First-principles data

| formula | symmetry | case | theory | remark | result |
|---|---|---|---|---|---|
| Ga$_8$Se$_5$S$_3$ | - | two-dimensional crystal | PET-MAD-S 1.6 (machine-learned potential) | doubtful: the cell and its end members may not have kept one structure | alloy formation energy referenced to the corresponding GaS and GaSe sheets 6.077 meV per atom |
| InAlN2 | I-42d | (110) surface, 6.6 Å film | PBE0@PBE | - | electron affinity (EA) 3.72 eV |
| monoclinic Co$_5$Ni$_3$Ge$_5$Si$_3$ | Pm, No. 6 | - | DFT (PBEsol) | doubtful: it includes the strain energy of another functional's geometry | enthalpy of formation -0.33 eV per atom |
| SnGeSi4O12 | C222 | - | DFT (r2SCAN) | doubtful | hole conductivity effective mass (directional harmonic mean) 2.348 mₑ |